First-principles data

Formula, System, Functional, Remark, Result
CHOH* dissociation to HCO* + H* at the (321) surface of molybdenum, -, harmonic transition-state theory on rev-vdW-DF2, this method missed its lab check on barriers, "base-10 logarithm of the forward reaction rate constant in s⁻¹ at 200 °C 10.2; base-10 logarithm of the forward reaction rate constant in s⁻¹ at 300 °C 10.8; base-10 logarithm of the forward reaction rate constant in s⁻¹ at 400 °C 11.1; log₁₀(k_−1/s⁻¹), reverse step, per site with θ = 1 for each reacting adsorbate, T = 300 °C -3.4"
reaction Ni(Cp)* → Ni* + (Cp)* on Ni(111), -, harmonic transition-state theory on RPBE//rev-vdW-DF2, -, "base-10 logarithm of the forward reaction rate constant in s⁻¹ at 200 °C 0.3; base-10 logarithm of the forward reaction rate constant in s⁻¹ at 300 °C 2.3; base-10 logarithm of the forward reaction rate constant in s⁻¹ at 400 °C 3.7; log₁₀(k_−1/s⁻¹), reverse step, per site with θ = 1 for each reacting adsorbate, T = 300 °C 9.3"
*SiBrN(CH3)2 → *N(CH3)2 + *SiBr on the Si-terminated (10-12) facet of TaSi2, -, harmonic transition-state theory on RPBE//rev-vdW-DF2, -, "base-10 logarithm of the forward reaction rate constant in s⁻¹ at 200 °C 10.2; base-10 logarithm of the forward reaction rate constant in s⁻¹ at 300 °C 10.7; base-10 logarithm of the forward reaction rate constant in s⁻¹ at 400 °C 11.0; log₁₀(k_−1/s⁻¹), reverse step, per site with θ = 1 for each reacting adsorbate, T = 300 °C 8.4"
reaction Ru(CH3)Cp(CO)* → Ru(CH3)(CO)* + (Cp)* on Ru(0001), -, harmonic transition-state theory on optB88-vdW//rev-vdW-DF2, the same calculation in rev-vdW-DF2 missed its lab check on barriers; DFT didn't follow the whole path, "base-10 logarithm of the forward reaction rate constant in s⁻¹ at 200 °C 7.1; base-10 logarithm of the forward reaction rate constant in s⁻¹ at 300 °C 8.1; base-10 logarithm of the forward reaction rate constant in s⁻¹ at 400 °C 8.9; log₁₀(k_−1/s⁻¹), reverse step, per site with θ = 1 for each reacting adsorbate, T = 300 °C 0.0"
the reaction NHNH* → NHN* + H* on Rh(111), -, harmonic transition-state theory on RPBE//rev-vdW-DF2, -, "base-10 logarithm of the forward reaction rate constant in s⁻¹ at 200 °C 5.5; base-10 logarithm of the forward reaction rate constant in s⁻¹ at 300 °C 6.8; base-10 logarithm of the forward reaction rate constant in s⁻¹ at 400 °C 7.8; log₁₀(k_−1/s⁻¹), reverse step, per site with θ = 1 for each reacting adsorbate, T = 300 °C 3.1; log₁₀ of the surface reaction probability per collision from the gas phase at 300 °C -1.3"
CH3CH(CH2)OH* dissociation to CH2CH(CH2)OH* + H* at the (111) surface of iridium, -, harmonic transition-state theory on RPBE//rev-vdW-DF2, -, "base-10 logarithm of the forward reaction rate constant in s⁻¹ at 200 °C 3.9; base-10 logarithm of the forward reaction rate constant in s⁻¹ at 300 °C 5.4; base-10 logarithm of the forward reaction rate constant in s⁻¹ at 400 °C 6.4; log₁₀(k_−1/s⁻¹), reverse step, per site with θ = 1 for each reacting adsorbate, T = 300 °C 5.4"
bond-breaking step that turns adsorbed AlH2F into adsorbed AlH2 plus fluorine adatom on Al/Ir-terminated IrAl(110), -, harmonic transition-state theory on r2SCAN+rVV10//rev-vdW-DF2, the same calculation in rev-vdW-DF2 missed its lab check on barriers; a bond is so stretched that an adsorbate may be little more than its pieces; the saddle has no imaginary mode on a rigid slab, "base-10 logarithm of the forward reaction rate constant in s⁻¹ at 200 °C -5.4; base-10 logarithm of the forward reaction rate constant in s⁻¹ at 300 °C -2.3; base-10 logarithm of the forward reaction rate constant in s⁻¹ at 400 °C -0.1; log₁₀(k_−1/s⁻¹), reverse step, per site with θ = 1 for each reacting adsorbate, T = 300 °C 11.9"
reaction Co(tmeda)* → Co* + tmeda* on Co(0001), tmeda: tetramethylethylenediamine, harmonic transition-state theory on optB88-vdW//rev-vdW-DF2, the same calculation in rev-vdW-DF2 missed its lab check on barriers, "base-10 logarithm of the forward reaction rate constant in s⁻¹ at 200 °C -1.8; base-10 logarithm of the forward reaction rate constant in s⁻¹ at 300 °C 0.8; base-10 logarithm of the forward reaction rate constant in s⁻¹ at 400 °C 2.6; log₁₀(k_−1/s⁻¹), reverse step, per site with θ = 1 for each reacting adsorbate, T = 300 °C 8.6"